amorphous HfO<sub>2</sub> surface with an OH density of 6.7 nm⁻², reaction O-H* + ZrCl4 → O-ZrCl3* + HCl at a full inhibitor layer of aniline (bound by aniline + OH* → C6H6N* + H2O; 4.2 per nm²), less one molecule per cell,, 1.19 nm² cell by HSE06-D3(BJ)//r2SCAN+rVV10 (remark: not checked against measurements; one patch of a glass that a learned potential made) => transition-state energy (relative to the separated reactants) -0.65 eV, activation barrier (from the adsorbed state) 1.30 eV, shift of the transition-state energy by the inhibitor (inhibited less uninhibited surface, each at its best site) 1.21 eV, reaction energy (from the separated reactants to the adsorbed products) -0.91 eV, reaction energy (from the separated reactants to the separated products) -1.20 eV
clean TiN(100) surface, reaction Ru(tmm)(CO)3 → Ru(tmm)(CO)2* + CO* (Ru(tmm)(CO)3 = tricarbonyl(trimethylenemethane)ruthenium) at a full inhibitor layer of iodoethane (bound by EtI → C2H5* + I*; 1.7 per nm²), 1.78 nm² cell by optB88-vdW//r2SCAN+rVV10 (remark: not checked against measurements; an unconfirmed saddle) => transition-state energy (relative to the separated reactants) -0.28 eV, shift of the transition-state energy by the inhibitor (inhibited less uninhibited surface, each at its best site) 0.29 eV
bare ruthenium(0001), reaction C4H11O3Si* + H2O → Si(nBu)(OH)3 + OH* at a full inhibitor layer of butyltrihydroxysilane (bound by Si(nBu)(OH)3 → SiC4H11O3* + ½ H2; 5.1 per nm²), 1.57 nm² cell by rev-vdW-DF2//r2SCAN+rVV10 (remark: r2SCAN+rVV10 missed its lab check on layers' densities and losses; a lower path may exist) => transition-state energy (relative to the separated reactants) 0.65 eV
amorphous Al<sub>2</sub>O<sub>3</sub> surface with an OH density of 7.2 nm⁻², reaction O-H* + MoO2(acac)2 → O-MoO2(acac)* + Hacac (MoO2(acac)2 = bis(acetylacetonato)dioxomolybdenum) at a full inhibitor layer of (dimethylamino)trimethylsilane (bound by SiMe3(NMe2) + H* → SiC3H9* + C2H7N; 2.7 per nm²), less one molecule per cell,, 1.11 nm² cell by ωB97M-V//r2SCAN+rVV10 (remark: not checked against measurements; one patch of a glass that a learned potential made; the slab has a lower form) => transition-state energy (relative to the separated reactants) -0.66 eV, reaction energy (from the separated reactants to the adsorbed products) -1.56 eV, reaction energy (from the separated reactants to the separated products) -0.72 eV
bare tungsten(110), reaction HfCp2Me2 → Hf(C5H5)2Me* + Me* (HfCp2Me2 = bis(cyclopentadienyl)dimethylhafnium) at a full inhibitor layer of butanethiol (bound by BuSH → C4H9S* + ½ H2; 6.1 per nm²), less one molecule per cell,, 1.48 nm² cell by r2SCAN+rVV10 (remark: not checked against measurements; from a constrained structure, not a true saddle; the reference layer relaxed to a lower form) => transition-state energy (relative to the separated reactants) 3.98 eV, activation barrier (from the adsorbed state) 4.55 eV
bare copper(111), reaction [C3H7O]* + HfCp(NMe2)3 → NMe2* + [C3H7O]Hf(C5H5)(NMe2)2 (HfCp(NMe2)3 = (cyclopentadienyl)tris(dimethylamido)hafnium) at a full inhibitor layer of isopropanol (bound by iPrOH → C3H7O* + ½ H2; 3.4 per nm²), less one molecule per cell,, 1.48 nm² cell by optB88-vdW//r2SCAN+rVV10 (remark: not checked against measurements; a lower path may exist) => transition-state energy (relative to the separated reactants) 0.43 eV, activation barrier (from the adsorbed state) 1.71 eV
methylated a-SiO<sub>2</sub> representing SiOCH, with surface densities of 2.8 nm⁻² for Si-CH<sub>3</sub> and 1.4 nm⁻² for OH, reaction O-H* + AlHMe2 → O-AlHMe* + CH4 (AlHMe2 = hydridodimethylaluminium) at a full inhibitor layer of (dimethylamino)trimethylsilane (bound by SiMe3(NMe2) + H* → SiC3H9* + C2H7N; 0.7 per nm²), 1.45 nm² cell by ωB97M-V//r2SCAN+rVV10 (remark: not checked against measurements; one patch of a glass that a learned potential made; the slab may have a lower form) => transition-state energy (relative to the separated reactants) 0.68 eV, activation barrier (from the adsorbed state) 1.59 eV, shift of the transition-state energy by the inhibitor (inhibited less uninhibited surface, each at its best site) 1.13 eV, reaction energy (from the separated reactants to the adsorbed products) -1.62 eV, reaction energy (from the separated reactants to the separated products) -1.24 eV